Computed values

Formula; Space group; Case; Theory; Remark; Result
baddeleyite (ZrO2); -; [010], [100] shear strain component = +4.5%; HSE06; doubtful: the k-points may have missed a band edge, or a crossing of bands; average electron effective mass 1.92 m0
tetragonal Pd6NiAg; P4/mmm, #123; +0.5% axial strain in the [001] direction; PBEsol; -; mean lateral strain ε_lat -0.201 %
tetragonal TaCo2Al5; I4/mmm, #139; -; SCAN+rVV10; doubtful: it includes the strain energy of another functional's geometry; heat of formation -0.49 eV per atom
trigonal NiAg2CuIn2; P3m1, #156; ε_biax = -4.5% in the (0001) plane, all other strains zero; r2SCAN; -; "density of states N(E) averaged over approximately EF ± 0.2 eV 0.273 states/eV per atom; strain energy per atom 66.12 meV/atom; mean biaxial stress (tension positive) -16.05 GPa"